Computed values

## dried amorphous SiO2, with strained, exposed Si and 1.4 free OH per nm², reaction O-H* + GeCl4 → O-GeCl3* + HCl, 1.45 nm² cell, gas at 10 Pa
transition-state theory on optB88-vdW//r2SCAN+rVV10 results
remark: r2SCAN+rVV10 missed its lab check on sticking probabilities; one patch of a glass that a learned potential made; the slab has a lower form
base-10 logarithm of the per-site net rate in s⁻¹ at 150 °C, assuming no competing reactions: -5.1
base-10 logarithm of the per-site net rate in s⁻¹ at 250 °C, assuming no competing reactions: -4.2
base-10 logarithm of the per-site net rate in s⁻¹ at 350 °C, assuming no competing reactions: -3.6
base-10 logarithm of the per-site net rate in s⁻¹ at 450 °C, assuming no competing reactions: -3.1